Computed values

When an O vacancy with added H near the interface of Al2O3 on Al0.25Ga0.75N(0001) (0.8 Å into the amorphous Al2O3 from interface 1, the Ga face, (0001), of Al0.25Ga0.75N against Al2O3) is calculated with HSE06 (remark: one site in one model; a metastable level; the passivant doesn't stay bonded at the defect; a nearby site is lower; a lower state of another sort isn't counted; this method missed its lab check), the Et − Ev (+3/+2), Al₀.₂₅Ga₀.₇₅N is 2.21 eV. We ran HSE06 on an N vacancy with added F near the interface of Si3N4 on the polar faces of Al0.25Ga0.75N (1.2 Å into the amorphous Si3N4 from interface 1, the metal face, (0001), of Al0.25Ga0.75N against Si3N4) (remark: one site in one model; this method missed its lab check) and found that its Et − Ev (+2/0), Al₀.₂₅Ga₀.₇₅N is 2.48 eV. When interstitial H near the SiO₂/Al₀.₂₅Ga₀.₇₅N interfaces on both polar faces (4.8 Å into Al₀.₂₅Ga₀.₇₅N from interface 2, N face (000-1) of Al₀.₂₅Ga₀.₇₅N against SiO₂, bonded to 1 N at charge +1 and to 3 Al at charge -1) is calculated with TASK (remark: one site in one model; a metastable level in HSE06; the same calculation in HSE06 missed its lab check), the Et − Ev (+1/0), Al₀.₂₅Ga₀.₇₅N is 3.44 eV and the Et − Ev (0/-1), Al₀.₂₅Ga₀.₇₅N is 1.10 eV.